Q: What does DFT (PBE) give for Cs4Sb3As3 [Cm]?
A: The density is 3.933 g/cm³, the mean distance to the nearest neighbour is 3.082 Å, the lattice constant a is 10.09 Å, the lattice constant b is 11.14 Å, the lattice constant c is 9.791 Å and the β of the conventional cell is 120.6 °.

Task: estimate the DFT (PBEsol) result for TiInO<sub>3</sub> [R3c].
Answer: density 6.146 g/cm³, mean distance to the nearest neighbour 1.986 Å, lattice constant a 5.459 Å, lattice constant c 13.24 Å, mean distance from In to its 6 nearest neighbours 2.361 Å and mean distance from Ti to its 6 nearest neighbours 1.990 Å

Q: What does DFT (PBEsol) give for HfGe<sub>3</sub>Si<sub>4</sub>O<sub>16</sub> [P1]?
A: The density is 3.198 g/cm³, the mean distance to the nearest neighbour is 1.671 Å, the lattice constant a is 7.250 Å, the lattice constant b is 7.260 Å, the lattice constant c is 7.544 Å and the mean distance from Hf to its 4 nearest neighbours is 1.932 Å.

Q: What does DFT (PBE) give for hafnium carbide (HfC) [P6<sub>3</sub>/mmc]?
A: The density is 10.64 g/cm³, the mean distance to the nearest neighbour is 2.222 Å and the mean distance from Hf to its 4 nearest neighbours is 2.246 Å.
Experimentally, HfC (Fm-3m) has a density of 12.6 g/cm³ (298 K).

Q: What does PBE+D3(BJ) give for In<sub>3</sub>GaSe<sub>2</sub>S<sub>2</sub> [Pm]?
A: The density is 4.987 g/cm³, the mean distance to the nearest neighbour is 2.504 Å, the lattice constant a is 6.730 Å, the lattice constant b is 3.877 Å, the lattice constant c is 8.455 Å and the β of the conventional cell is 106.2 °.

Task: estimate the rVV10 result for Sc2Ge2Se3S2 [P-3m1].
Answer: density 4.293 g/cm³, mean distance to the nearest neighbour 2.715 Å, lattice constant a 3.894 Å, lattice constant c 15.80 Å, mean distance from Se to its 3 nearest neighbours 2.695 Å and mean distance from S to its 3 nearest neighbours 2.774 Å

Task: estimate the DFT (PBEsol) result for SnPbS2 [P4/mmm].
Answer: density 6.540 g/cm³, mean distance to the nearest neighbour 2.914 Å, mean distance from Pb to its 6 nearest neighbours 2.915 Å and mean distance from Sn to its 6 nearest neighbours 2.915 Å
Experimentally, SnPbS2 (teallite, Pnma) has a density of 6.4 g/cm³.

Q: What does DFT (PBEsol) give for MnNi<sub>2</sub>Pd<sub>3</sub>Ge<sub>3</sub> [Amm2]?
A: The density is 9.531 g/cm³, the mean distance to the nearest neighbour is 2.460 Å, the lattice constant a is 3.013 Å, the lattice constant b is 11.51 Å, the lattice constant c is 7.128 Å and the mean distance from Mn to its 13 nearest neighbours is 2.759 Å.

Q: What does DFT (PBE) give for Cu3AgIn3Sn [Pmm2]?
A: The density is 8.167 g/cm³, the mean distance to the nearest neighbour is 2.696 Å, the lattice constant a is 3.570 Å, the lattice constant b is 4.244 Å, the lattice constant c is 10.22 Å and the mean distance from Cu to its 9 nearest neighbours is 2.804 Å.

Q: What does rVV10 give for SnGe<sub>3</sub>O<sub>4</sub> [I4mm]?
A: The density is 5.192 g/cm³, the mean distance to the nearest neighbour is 2.119 Å, the lattice constant a is 5.245 Å, the lattice constant c is 9.312 Å, the mean distance from Sn to its 4 nearest neighbours is 2.261 Å and the mean distance from Ge to its 4 nearest neighbours is 2.109 Å.

Task: estimate the PBE+D3(BJ) result for Hf<sub>2</sub>SeS<sub>3</sub> [Cm].
Answer: density 6.610 g/cm³, mean distance to the nearest neighbour 2.558 Å, lattice constant a 13.29 Å, lattice constant b 3.634 Å, lattice constant c 6.286 Å and β of the conventional cell 118.2 °

Task: estimate the DFT (PBE) result for Al12As9Sb2P [Pm].
Answer: density 3.628 g/cm³, mean distance to the nearest neighbour 2.476 Å, lattice constant a 7.086 Å, lattice constant b 8.199 Å, lattice constant c 10.03 Å and β of the conventional cell 90.07 °

Task: estimate the DFT (PBEsol) result for CoAg [P4/mmm].
Answer: density 10.11 g/cm³, mean distance to the nearest neighbour 2.641 Å, mean distance from Ag to its 12 nearest neighbours 2.687 Å and mean distance from Co to its 12 nearest neighbours 2.687 Å

Task: estimate the r2SCAN meta-GGA result for Lu2O3 [R-3c].
Answer: density 9.721 g/cm³, mean distance to the nearest neighbour 2.181 Å, lattice constant a 5.631 Å, lattice constant c 14.85 Å and mean distance from O to its 4 nearest neighbours 2.241 Å
In the lab, Lu2O3 (Ia-3) shows a density of 9.41 g/cm³.

Q: What does DFT (PBEsol) give for Ta<sub>2</sub>Nb<sub>2</sub>P<sub>3</sub>N [C2]?
A: The density is 9.456 g/cm³, the mean distance to the nearest neighbour is 2.409 Å, the lattice constant a is 4.555 Å, the lattice constant b is 11.10 Å, the lattice constant c is 4.548 Å and the β of the conventional cell is 91.22 °.

Q: What does DFT (PBEsol) give for BST50 (BaSrTi<sub>2</sub>O<sub>6</sub>) [Imm2]?
A: The density is 5.617 g/cm³, the mean distance to the nearest neighbour is 2.073 Å, the lattice constant a is 5.590 Å, the lattice constant b is 7.869 Å, the lattice constant c is 5.600 Å and the mean distance from Ti to its 6 nearest neighbours is 1.977 Å.

Task: estimate the DFT (PBEsol) result for MgZn<sub>3</sub>CdO<sub>5</sub> [Cm].
Answer: density 5.437 g/cm³, mean distance to the nearest neighbour 1.991 Å, lattice constant a 10.92 Å, lattice constant b 3.287 Å, lattice constant c 8.080 Å and β of the conventional cell 119.6 °

Q: What does DFT (PBE) give for AlCu [P4/mmm]?
A: The density is 5.544 g/cm³, the mean distance to the nearest neighbour is 2.620 Å, the mean distance from Cu to its 12 nearest neighbours is 2.691 Å and the mean distance from Al to its 12 nearest neighbours is 2.691 Å.
Measurements on AlCu (body-centered orthorhombic) find a density of 5.13 g/cm³.

Q: What does DFT (PBE) give for HfTi<sub>3</sub>S<sub>4</sub>O<sub>4</sub> [Cmmm]?
A: The density is 4.719 g/cm³, the mean distance to the nearest neighbour is 2.141 Å, the lattice constant a is 6.694 Å, the lattice constant b is 8.645 Å, the lattice constant c is 6.254 Å and the mean distance from O to its 3 nearest neighbours is 2.033 Å.

Q: What does DFT (PBE) give for SnSiC<sub>2</sub> [Imm2]?
A: The density is 4.793 g/cm³, the mean distance to the nearest neighbour is 1.781 Å, the lattice constant a is 3.217 Å, the lattice constant b is 11.09 Å, the lattice constant c is 6.633 Å and the mean distance from C to its 4 nearest neighbours is 1.954 Å.

Task: estimate the rVV10 result for Al<sub>5</sub>BN<sub>6</sub> [P-62m].
Answer: density 2.523 g/cm³, mean distance to the nearest neighbour 1.697 Å, lattice constant a 5.273 Å, lattice constant c 6.278 Å, mean distance from B to its 3 nearest neighbours 1.523 Å and mean distance from Al to its 3 nearest neighbours 1.809 Å

Q: What does DFT (PBEsol) give for FeCo2Pd3 [Cm]?
A: The density is 10.63 g/cm³, the mean distance to the nearest neighbour is 2.537 Å, the lattice constant a is 9.517 Å, the lattice constant b is 2.668 Å, the lattice constant c is 6.341 Å and the β of the conventional cell is 107.0 °.

Q: What does DFT (PBEsol) give for BiSbAsPO8 [Pm]?
A: The density is 5.551 g/cm³, the mean distance to the nearest neighbour is 1.703 Å, the lattice constant a is 4.761 Å, the lattice constant b is 7.114 Å, the lattice constant c is 5.032 Å and the β of the conventional cell is 97.63 °.

Task: estimate the DFT (PBEsol) result for VNbO<sub>5</sub> [P2/m].
Answer: density 3.427 g/cm³, mean distance to the nearest neighbour 1.764 Å, lattice constant b 3.396 Å, β of the conventional cell 91.48 ° and mean distance from V to its 5 nearest neighbours 1.816 Å

Q: What does DFT (PBE) give for hafnium titanate (HfTiO<sub>4</sub>) [Pc]?
A: The density is 7.300 g/cm³, the mean distance to the nearest neighbour is 1.919 Å, the lattice constant a is 4.972 Å, the lattice constant b is 4.977 Å, the lattice constant c is 5.372 Å and the β of the conventional cell is 96.48 °.
Experimentally, HfTiO4 (Pbcn) has a density of 7.21 g/cm³.

Q: What does DFT (PBEsol) give for Ba<sub>3</sub>SrTaNbO<sub>9</sub> [P3m1]?
A: The density is 6.560 g/cm³, the mean distance to the nearest neighbour is 2.169 Å, the lattice constant a is 5.936 Å, the lattice constant c is 7.611 Å, the mean distance from Nb to its 6 nearest neighbours is 2.016 Å and the mean distance from Ta to its 6 nearest neighbours is 2.012 Å.

Task: estimate the DFT (PBEsol) result for BaSrZr<sub>2</sub>O<sub>6</sub> [P4/mmm].
Answer: density 5.839 g/cm³, lattice constant c 4.151 Å and mean distance from Zr to its 6 nearest neighbours 2.076 Å

Q: What does DFT (PBEsol) give for YAlGaN<sub>3</sub> [Cc]?
A: The density is 4.952 g/cm³, the mean distance to the nearest neighbour is 1.957 Å, the lattice constant a is 10.18 Å, the lattice constant b is 5.808 Å, the lattice constant c is 5.163 Å and the β of the conventional cell is 90.03 °.

Task: estimate the DFT (PBEsol) result for Hf<sub>3</sub>Ge<sub>3</sub>N<sub>4</sub>O<sub>6</sub> [Amm2].
Answer: density 7.517 g/cm³, mean distance to the nearest neighbour 1.953 Å, lattice constant a 10.26 Å, lattice constant b 3.817 Å, lattice constant c 10.22 Å and mean distance from Hf to its 6 nearest neighbours 2.116 Å

Task: estimate the DFT (PBEsol) result for Si<sub>2</sub>GeC [P-4m2].
Answer: density 3.927 g/cm³, mean distance to the nearest neighbour 2.060 Å, mean distance from C to its 4 nearest neighbours 1.975 Å and mean distance from Ge to its 4 nearest neighbours 2.313 Å

Task: estimate the DFT (PBE) result for AlIn2GaO6 [R3].
Answer: density 6.353 g/cm³, mean distance to the nearest neighbour 1.976 Å, lattice constant a 5.265 Å, lattice constant c 13.80 Å, mean distance from In to its 6 nearest neighbours 2.209 Å and mean distance from Ga to its 6 nearest neighbours 2.053 Å

Task: estimate the DFT (PBEsol) result for SnGe<sub>3</sub>Si<sub>4</sub>C<sub>8</sub> [R3m].
Answer: density 4.884 g/cm³, mean distance to the nearest neighbour 1.914 Å, lattice constant a 6.397 Å, lattice constant c 15.69 Å, mean distance from Sn to its 4 nearest neighbours 2.081 Å and mean distance from Ge to its 4 nearest neighbours 1.971 Å